{"formula": "orthorhombic Ti8Co7Al15", "sg": "No. 44", "xc": "PBE", "net moment [μB/atom]": 0.0}
{"formula": "Cd2ZnS2Se", "sg": "Imm2", "xc": "PBE", "calculated band gap [eV]": 1.2}